| crystal | symmetry | case | method | remark | result |
|---|---|---|---|---|---|
| Cu4Ag2Al9 | C2/m | +0.75% uniaxial strain along [010] | r²SCAN | - | density of states within about 0.4 eV of the Fermi level 0.303 states/eV per atom; energy relative to the unstrained cell 0.276 meV/atom; uniaxial stress, positive in tension 1.001 GPa |
| CoGaZr4 | P4/mcc | - | N12 | - | density of states within about 0.4 eV of the Fermi level 1.293 states/eV per atom |
| CrMgRu2Zn | Pmmn | ε_biax = +2.25% in the (100) plane | GGA-PBEsol | - | density of states within about 0.4 eV of the Fermi level 0.806 states/eV per atom; energy relative to the unstrained cell 9.221 meV/atom; mean in-plane stress, positive in tension 4.253 GPa |
| GaNi9Sc2 | P4/mmm | - | HSE | - | density of states within about 0.4 eV of the Fermi level 0.304 states/eV per atom; spin polarisation near the Fermi level -46.19 %; largest spin moment on one atom 0.629 μB |
| AgCuSnTe3 | P21/m | -0.8% uniaxial strain along [100] | GGA-PBEsol | - | density of states within about 0.4 eV of the Fermi level 0.442 states/eV per atom; energy relative to the unstrained cell 0.378 meV/atom; uniaxial stress, positive in tension -0.458 GPa |
| V2Re2S3Te5 | P3m1 | on the lattice of Mo2Re2S3Te5 | rVV10 | - | density of states within about 0.4 eV of the Fermi level 0.717 states/eV per atom; spin polarisation near the Fermi level -5.51 % |
| La3O6Sc2Y | C2/m | +1% strain along the [001] axis, no transverse cell relaxation | GGA-PBEsol | - | density of states within about 0.4 eV of the Fermi level 0.342 states/eV per atom; energy relative to the unstrained cell 1.141 meV/atom; uniaxial stress, positive in tension 2.068 GPa |
| Ga3Hf5 | P63/mcm | - | r²SCAN | - | density of states within about 0.4 eV of the Fermi level 0.633 states/eV per atom |
| RhTi4Zn | P4/nmm | - | LDA | - | density of states within about 0.4 eV of the Fermi level 0.769 states/eV per atom |
| OSb3Se3 | P63/m | fixed Bi3Se3O cell | GGA-PBEsol | doubtful | density of states within about 0.4 eV of the Fermi level 0.290 states/eV per atom |
| BaC2CoO6 | R-3m | non-spin-polarized | v2-sregTM | - | density of states within about 0.4 eV of the Fermi level 0.247 states/eV per atom |
| Ti2Ru4Ni2Al3Si | I4mm | - | r²SCAN | - | density of states within about 0.4 eV of the Fermi level 0.323 states/eV per atom |
| Mo4ReS9Te | Cm | - | r2SCAN+D3(BJ) | - | density of states within about 0.4 eV of the Fermi level 0.428 states/eV per atom; spin polarisation near the Fermi level 9.26 %; largest spin moment on one atom 0.571 μB |
| CrSe4Zn3 | P-43m | ferromagnetic | r²SCAN | - | density of states within about 0.4 eV of the Fermi level 0.432 states/eV per atom; spin polarisation near the Fermi level 100 %; largest spin moment on one atom 3.644 μB |
| ordered In4.5Ga0.5Pb | P4/mmm | ε_biax = +0.5% in the (010) plane | GGA-PBEsol | - | density of states within about 0.4 eV of the Fermi level 0.477 states/eV per atom; energy relative to the unstrained cell 0.353 meV/atom; mean in-plane stress, positive in tension 0.429 GPa |
| Zr2TiTaS8 | P-3m1 | - | HSE | - | density of states within about 0.4 eV of the Fermi level 0.220 states/eV per atom |
| F2I2Ir | Cmmm | - | vdW-DF2 | - | density of states within about 0.4 eV of the Fermi level 0.296 states/eV per atom |
| VMoSiC3 | P3m1 | - | GGA-PBEsol | - | density of states within about 0.4 eV of the Fermi level 0.593 states/eV per atom; spin polarisation near the Fermi level 3.70 %; largest spin moment on one atom 0.162 μB |
| NiO4V | C2/m | - | r2SCAN+rVV10 | - | density of states within about 0.4 eV of the Fermi level 0.197 states/eV per atom; spin polarisation near the Fermi level 94.48 %; largest spin moment on one atom 0.922 μB |
| In3Li | Pm-3m | - | r²SCAN | - | density of states within about 0.4 eV of the Fermi level 0.355 states/eV per atom |
| STe7Ti2W2 | P3m1 | - | r²SCAN | - | density of states within about 0.4 eV of the Fermi level 0.331 states/eV per atom |
| Co6Ga5Ge | Cmmm | non-spin-polarized | r²SCAN | - | density of states within about 0.4 eV of the Fermi level 0.688 states/eV per atom |
| C12H16Cl2AuN4O2 | P-1 | ε_biax = -0.8% in the (001) plane | rVV10 | doubtful: the average over energy may be far from the value at the Fermi level itself, and can even change the other way | density of states within about 0.4 eV of the Fermi level 0.074 states/eV per atom |
| ordered RuSi0.5Ge0.5 | P-3m1 | - | rev-vdW-DF2 | - | density of states within about 0.4 eV of the Fermi level 0.235 states/eV per atom |